Pd4Ni4Pt (space group I4/mmm)
functional: HISS
magnetization M: 0.53 μ_B/atom

Sn4MnTe5(110) slab (space group I4), 20.7 Å film
functional: DFT-PBEsol
remark: not the ground state
magnetization M: 0.50 μ_B/atom

HfZrCoAs, (100) film, about 10 Å thick (on the ordered crystal's own axes), with P for the outermost As
functional: DFT-HSE06
magnetization M: 0.24 μ_B/atom

gamma′-Ni3Al (space group Pm-3m)
functional: DFT-HSE06
magnetization M: 0.30 μ_B/atom
experiment: saturation moment per atom 0.0575 μB (L12)

CrHfSi(100) slab (space group Pnma), 13.3 Å film
functional: DFT-PBEsol
magnetization M: 0.25 μ_B/atom

Ti2TaNbO8 (space group Immm), (010) surface, 9.9 Å film
functional: DFT-PBEsol
magnetization M: 0.12 μ_B/atom

Ni2PtFe3(110) slab (space group P4/mmm), 5.5 Å film
functional: DFT-r2SCAN
magnetization M: 1.90 μ_B/atom

InNi2U2(100) slab (space group P4/mbm), 7.4 Å film
functional: DFT-PBEsol
magnetization M: 0.69 μ_B/atom